DFT results

Crystal & Space group & Method & V/N [Å³ per atom] \\
\hline
orthorhombic Au$_{3}$Ag$_{4}$ & Immm & MACE-MPA-0 (machine-learned potential) & 18.0 \\